Calculated properties

## Zn15SnO16 (Cm), no spin
B3LYP results
volume: 12.7 Å³ per atom

## Mg₄ZnSe₅ (magnesium zinc selenide) (Cmc2₁)
r2SCAN results
volume: 25.5 Å³ per atom

## cubic Laves phase CaIr₂
r2SCAN results
volume: 17.8 Å³ per atom

## intermetallic FeBe₃ (Pm-3m)
r2SCAN results
volume: 8.5 Å³ per atom